{"formula": "Ca₆Mg₃Cu₁₀Au₂Ga₉", "sg": "P2", "case": "distant dopant pair", "xc": "HSE06", "N(E) within ~0.4 eV of E_F [states/eV per atom]": 0.366}
{"formula": "CaLa3Fe4O12", "sg": "Pm", "case": "neutral O vacancy (site 5 of 8), 40-atom cell", "xc": "GGA-PBEsol", "N(E) within ~0.4 eV of E_F [states/eV per atom]": 0.441, "spin polarization near the Fermi level [%]": -62.62, "total magnetization of the cell [μB]": 25.23, "largest local magnetic moment (spin contribution) [μB]": 3.131}
{"formula": "NbRhNi₄", "sg": "F4̄3m", "case": "substitutional Ta on the Nb site, 1 in every 4 substituted", "xc": "GGA-PBEsol", "N(E) within ~0.4 eV of E_F [states/eV per atom]": 1.175}
{"formula": "Sc₃PtAu₂In₃", "sg": "P31m", "xc": "MS-PBEl", "N(E) within ~0.4 eV of E_F [states/eV per atom]": 0.422}